First-principles data

At the PBEsol level, ordered Si$_{0.5}$Ge$_{0.5}$ (P-6m2, hexagonal) ([0001]–[11-20] shear strain: +3.6%) shows a lowest optical phonon at the zone centre (negative if imaginary) of 59.97 cm⁻¹.
At the HSE06 level, Mo$_{2}$GaC MAX phase (P6$_{3}$/mmc, hexagonal) (ε$_{biax}$ = +2% in the (0001) plane, all other strains zero) shows a lowest optical phonon at the zone centre (negative if imaginary) of 77.21 cm⁻¹.
At the PET-OMAD-S (machine-learned potential) level, BaSr$_{2}$Ga (P4mm, tetragonal) shows a lowest optical phonon at the zone centre (negative if imaginary) of 50.15 cm⁻¹.
At the SOGGA level, In$_{5}$GaAs$_{2}$Sb$_{4}$ (C2, monoclinic) ((001) biaxial strain, ε = +1.5%) shows a lowest optical phonon at the zone centre (negative if imaginary) of 38.86 cm⁻¹.